DFT results

crystal & system & theory & remark & nearest Co neighbor distance of the Cl solute [Å] & nearest Si neighbor distance of the Cl solute [Å] & nearest N neighbor distance of the Cl solute [Å] & Bader charge of the Cl solute [e] & Cl solute Voronoi volume [Å³] \\
\hline
Cl replacing Co at the coincidence heterointerface of CoSi(001) in the B20 structure and the N-terminated (111) face of TiN & most stable site, one solute atom per 1.15 nm², matched at 6:15 surface cells, rotated by 0°, TiN strained by 1.5% and -2.4% & r²SCAN & an idealized interface, with no sites tried inside the TiN; may not be fully relaxed; the host has moments that may be an artifact; the interface was relaxed in a higher electronic state & 2.15 & 2.28 & 2.37 & -0.68 & 14.4 \\